Compound & Space group & Method & Plasma energy [eV] & r.m.s. Fermi speed [×10⁵ m/s] & ρλ [×10⁻¹⁶ Ω m²] & Minimum plasma frequency [eV] & max. plasma freq. [eV] & ρ$_{0λ}$ along the best axis [×10⁻¹⁶ Ω m²] \\
\hline
tetragonal CInScY$_2$ & P4/mmm, tetragonal & r2SCAN & 0.79 & 2.70 & 227 & 0.63 & 1.03 & 142 \\
orthorhombic AlGeHo & Cmcm, orthorhombic & r2SCAN & 4.23 & 7.22 & 21.0 & 3.46 & 4.81 & 15.3 \\